Calculated properties

Crystal	System	Functional	Remark	Change in the vacuum level from the unmodified surface, with potentials aligned deep in the slab [eV]
initially bare (10-10) surface of GaN after replacing 3.0 N per nm² with 3 Br each	surface area of 0.99 nm² per cell	rev-vdW-DF2//r2SCAN+rVV10	a rebuilt layer, which a real surface needn't reach	0.93
initially bare α-MoO3(010), after adsorbing 10.8 HCl per nm²	1.29 nm² cell	rev-vdW-DF2//r2SCAN+rVV10	a rebuilt layer, which a real surface needn't reach; the slab may be too thin	-0.60
restructured clean m-ZrO2(001) after adsorption of 0.9 HCl molecules per nm²	surface area of 1.07 nm² per cell	HSE06//r2SCAN+rVV10	-	-0.26
rutile-type SnO2(110) slab with 3.1 HBr per nm² adsorbed on its originally bare surface	surface area of 1.29 nm² per cell	HSE06//r2SCAN+rVV10	sensitive to the slab's thickness	-0.14
TiO2-terminated tetragonal SrTiO3 (001), bare before modification, with 5.0 O/nm² substituted by 2 Cl each	surface area of 1.21 nm² per cell	HSE06//r2SCAN+rVV10	a rebuilt layer, which a real surface needn't reach	0.92
H-capped 4H-SiC(000-1) with 1.0 H per nm² swapped for F (one H on every top C before exchange)	surface area of 0.98 nm² per cell	r2SCAN+rVV10	on the hexagonally stacked one of this polytype's two terraces; this method missed its lab check on level shifts	0.41
Ge(100)-(2×1):H (one H per dimer atom) with 6.3 O per nm² adsorbed	surface area of 1.28 nm² per cell	rev-vdW-DF2//r2SCAN+rVV10	a rebuilt layer, which a real surface needn't reach; r2SCAN+rVV10 missed its lab check on level shifts	0.67
initially bare WO3(001) (monoclinic phase), 3.7 O/nm² exchanged, 2 Br in for every O out	surface area of 1.08 nm² per cell	HSE06//r2SCAN+rVV10	-	0.12
diamond(100)-(2×1) surface with H on both atoms of every dimer, one each, following adsorption of 1.0 HF per nm²	surface area of 1.01 nm² per cell	RPBE//r2SCAN+rVV10	a rebuilt layer, which a real surface needn't reach; r2SCAN+rVV10 missed its lab check on level shifts	0.23
GaAs(110) surface carrying 3.0 adsorbed chlorine atoms per nm², with no adsorbates beforehand	surface area of 1.35 nm² per cell	RPBE//r2SCAN+rVV10	a rebuilt layer, which a real surface needn't reach; r2SCAN+rVV10 missed its lab check on level shifts	0.86
rutile-type GeO2(110) slab with 8.4 HBr per nm² adsorbed on its originally bare surface	surface area of 1.07 nm² per cell	r2SCAN+rVV10	a rebuilt layer, which a real surface needn't reach; sensitive to the slab's thickness	-1.52
amorphous Si2N2O with 1.7 NH2, 3.4 OH and 3.4 NH per nm², after adsorbing 5.1 HCl per nm²	1.18 nm² cell	r2SCAN+rVV10	a rebuilt layer, which a real surface needn't reach; one patch of a glass that a learned potential made; the starting surface has a lower form	1.08
pristine hexagonal-phase La2O3(0001) slab after HCl adsorption at 3.3 per nm²	surface area of 1.20 nm² per cell	RPBE//r2SCAN+rVV10	a rebuilt layer, which a real surface needn't reach	0.79
rearranged form of amorphous Si3N4 with F and NH, after adsorbing 6.9 HF per nm²	surface area of 1.16 nm² per cell	rev-vdW-DF2//r2SCAN+rVV10	a rebuilt layer, which a real surface needn't reach; one patch of a glass that a learned potential made	-0.18
InP(110) surface carrying 2.7 adsorbed fluorine atoms per nm², with no adsorbates beforehand	surface area of 1.47 nm² per cell	rev-vdW-DF2//r2SCAN+rVV10	a rebuilt layer, which a real surface needn't reach; r2SCAN+rVV10 missed its lab check on level shifts	1.04
fluorinated anatase TiO2(101), with 5.2 terminal F and 5.2 bridging F per nm², after replacing 0.9 O per nm² by 2 F each	1.16 nm² cell	HSE06//r2SCAN+rVV10	a rebuilt layer, which a real surface needn't reach	-0.31
reorganized amorphous SiO2 surface with OH termination after HF adsorption to a coverage of 4.1 nm⁻²	surface area of 1.45 nm² per cell	RPBE//r2SCAN+rVV10	a rebuilt layer, which a real surface needn't reach; one patch of a glass that a learned potential made	0.35
(2×1)-reconstructed Si0.5Ge0.5(100) surface with every dimer atom capped by a single Cl, after adsorbing 6.5 × 10¹⁴ O atoms/cm²	surface area of 1.23 nm² per cell	r2SCAN+rVV10	a rebuilt layer, which a real surface needn't reach; one random arrangement of the alloy; this method missed its lab check on level shifts	-0.60